Computed values

r2SCAN+D3(BJ) run on Zn2GeSiN4 (Pc) finished: theoretical smallest direct gap = 3.283 eV